monoclinic Tl3TbY2Te6 [C2/m] by r2SCAN+rVV10 (remark: 4f levels left out) => computed band gap 0.75 eV
rhombohedral Li4MnTi3S8 [R-3m] by DFT-r2SCAN => computed band gap 0.00 eV
monoclinic Ba3Ga2As4 [C2/c] by DFT-HSE06 => computed band gap 1.43 eV
NaLi4TaO5 [C2/m] by DFT-HSE06 => computed band gap 5.35 eV
orthorhombic MgZnSe2 [Pmc21] by DFT-HSE06 => computed band gap 3.00 eV
cubic AgZnCr4S8 [F-43m] by DFT-HSE06 => computed band gap 0.00 eV
cubic Ca2NH [Fd-3m] by DFT-HSE06 => computed band gap 2.44 eV
tetragonal Cs2RbHfOF5 [I4mm] by DFT-HSE06 => computed band gap 6.10 eV
C18H14F4I2N4 [C2/m] by r2SCAN+rVV10 => computed band gap 2.76 eV
monoclinic Y2NiSi2 [C2/m] by DFT-HSE06 => computed band gap 0.00 eV
monoclinic Cs2Ag2ThS4 [C2/m] by DFT-HSE06 => computed band gap 2.34 eV
hexagonal Y4C2TeSe [P-6m2] by DFT-HSE06 => computed band gap 0.00 eV
monoclinic Na3Mn2InSe6 [C2/m] by DFT-HSE06 => computed band gap 0.00 eV
alpha″-Fe8N by DFT-r2SCAN => computed band gap 0.00 eV
monoclinic YZrTaN3 [P21/m] by DFT-HSE06 => computed band gap 0.00 eV
monoclinic PbEu(OH)2Br2 [Cm] by DFT-HSE06 => computed band gap 1.72 eV
triclinic Zn2Mn(PO4)2 [P-1] by DFT-HSE06 => computed band gap 4.32 eV
BaPd3Ga [Cm] by DFT-r2SCAN => computed band gap 0.00 eV
orthorhombic CeAmZr2O7 [Imma] by DFT-HSE06 => computed band gap 2.46 eV
orthorhombic TlICl4 [Fddd] by DFT-HSE06 => computed band gap 2.70 eV
hexagonal VCoAs [P-62m] by DFT-r2SCAN => computed band gap 0.00 eV
Ac2(CN2)NI [Cmmm] by DFT-r2SCAN => computed band gap 1.74 eV
triclinic C22H18N4O2S2 [P-1] by DFT-HSE06 => computed band gap 2.77 eV
Rb2AsCl3F2 [P-1] by DFT-HSE06 => computed band gap 4.31 eV